Simulation summary

Compound  Space group  Case  Method  Remark  Result  observed
FeCoPtNi(11-20) surface  R3m, #160  7.8 Å slab  HSE06  doubtful: the run may have ended in a false, metastable or unconverged electronic or spin state  average DOS within approximately ±0.2 eV of the Fermi level 0.261 states/eV per atom; near-EF spin polarization 18.69 %; largest atomic spin magnetic moment 3.326 Bohr magnetons  -
KBiSSe  R3m  (11-20) surface, 10.4 Å film  LDA  doubtful: it includes the strain energy of another functional's geometry  surface formation energy 0.6 J/m²  -
Ga8TeSe5S2  P3m1  neutral Se interstitial, 48-atom cell, from the pure elements  LDA  doubtful: it includes the strain energy of another functional's geometry  energy of formation 0.6 eV  -
low-temperature orthorhombic NaCN  Pmmn, #59  -  LDA  doubtful: it includes the strain energy of another functional's geometry  formation energy per atom -0.2 eV atom⁻¹  NaCN (Fm-3m): formation enthalpy = -87.5 kJ/mol (298 K)
Ba2CaB2Se6  C2/m  -  HSE06  -  average volume per atom 28 Å³ per atom  -
BaPbTa2O6  Cmmm, #65  nitrogen substitutional on oxygen (6-fold site), 1/18 substitution  SevenNet-l3i5 (machine-learned potential)  -  energy of substitution 2.3 eV  -
HfV2WN2  P4mm, #99  -  MACE-MPA-0 (machine-learned potential)  -  bulk modulus K 273 GPa  -
Mg3V2O8  Cmce, #64  ruthenium substitutional on vanadium, 1/4 substitution  mTASK  -  calculated energy separation between the highest filled and lowest empty states 0.418 eV  -
MoZnInF6(11-20) surface  P312, #149  8.2 Å slab  r²SCAN+rVV10  -  net magnetization 0.3 μB per atom  -
Y2Cu2Ga  Cmmm, #65  -  PBEsol  -  θD from the mean sound velocity 263.1 K  -
YCu4Al2  I4/mmm, #139  -  PET-OMat-S (machine-learned potential)  -  c44 50.05 GPa; Hill-averaged Poisson ratio 0.278; polycrystalline P-wave velocity 5.348 km/s; aggregate shear-wave velocity VS 2.967 km/s; θD from the mean sound velocity 398.9 K  -
TeSO4  Ima2  (010) surface, 12.3 Å film  r²SCAN  -  ionization potential (IP) 7.4 eV  -
TaVPt6  P4/mmm, #123  hafnium substitutional on vanadium, 1/4 substitution  r²SCAN  -  total spin moment per cell 7.313 Bohr magnetons; largest atomic spin magnetic moment 2.211 Bohr magnetons  -
Ca4Ag2Ga(10-11) surface  R-3m, #166  4.4 Å slab  r²SCAN  -  mean NN distance 2.959 angstrom; geometric slab thickness excluding atomic radii 3.487 angstrom; shortest interatomic distance d_min 2.927 angstrom  -
NiAuAgIn2  P3m1, #156  -  PBEsol  without LO-TO splitting  ω_max(Γ) 198 cm-1  -
Zn3S2Te  Imm2, #44  neutral zinc vacancy (next to 2 S and 2 Te), 30-atom host supercell, chemical potentials taken from the elemental phases  LDA  doubtful: it includes the strain energy of another functional's geometry  energy of formation 2.7 eV  -
alpha-cristobalite GeO2  -  sodium substitutional on germanium, 1/8 substitution  r²SCAN  -  average bond length at the dopant site (4 nearest neighbors) 2.357 angstrom; volume change per atom -1.008 %  -
SrHfP2  R3m  (11-20) surface, 11.5 Å film  HSE06  doubtful: it includes the strain energy of another functional's geometry  surface formation energy 0.9 J/m²  -
orthorhombic MgGeN2  Pna21  Si substituting for N (site 2 of 2), 1 in 16  rMS-RPBEl  -  total spin moment per cell 0.999 Bohr magnetons; largest atomic spin magnetic moment 0.228 Bohr magnetons  -
Sr6AgIn  C2/m  neutral In interstitial, 32-atom cell  HSE06  -  average DOS within approximately ±0.4 eV of the Fermi level 0.756 states/eV per atom  -
La2PdAs  Cmcm  (001) surface, 4.4 Å film  HSEsol  -  calculated energy band gap 0.0 eV  -
LaPd4Ga  Cmmm  In substituting for Ga, 1 in 6  SevenNet-0 (machine-learned potential)  -  energy of substitution 0.6 eV  -
Zr3CoNi2Al3(10-10) surface  P-62m, #189  17.6 Å slab  PBEsol  -  surface formation energy 2.3 J/m²  -
Zn3NiO4  Cmmm  -  r²SCANh  not the ground state  net magnetization 0.2 μB per atom  -